DFT results

Ag2 Au1 Sn1 (space group P3m1) by DFT (r2SCAN) -> energy of formation 0.10 eV per atom
Ca1 F6 K2 Mg1 (space group Fm-3m) by DFT (r2SCAN) -> energy of formation -3.66 eV per atom
ordered Hf0.25Zr0.75N (space group Pm-3m) by DFT-PBE (remark: doubtful: it includes the strain energy of another functional's geometry) -> energy of formation -1.85 eV per atom
Ca2Pb (space group Fm-3m) by DFT (LDA) -> energy of formation -0.62 eV per atom [experimental value: Ca2Pb (Pnma): formation enthalpy = -215.6 kJ/mol]
C2 Mo1 V1 (space group P-3m1) by LDA+SOC -> energy of formation -0.13 eV per atom
C1 N1 Ti2 (space group R-3m) by PET-OMat-S (machine-learned potential) -> energy of formation -1.37 eV per atom
ordered Hg0.5Zn0.5Te (space group P-4m2) by r2SCAN+SOC (remark: doubtful: it includes the strain energy of another functional's geometry) -> energy of formation -0.37 eV per atom
C1 Mo1 Si1 W1 (space group Pmm2) by DFT-PBEsol -> energy of formation -0.02 eV per atom
Mo1 N4 Nb2 Zr1 (space group P-6m2) by DFT (r2SCAN) -> energy of formation -1.15 eV per atom
Cd3 S4 Sn1 (space group P4/mmm) by DFT-PBEsol -> energy of formation -0.51 eV per atom
D022-TiGa3 by DFT-PBE -> energy of formation -0.37 eV per atom
In1 N2 Ti1 (space group P4/mmm), superlattice with 1/1 periodicity by DFT (r2SCAN) -> energy of formation -0.62 eV per atom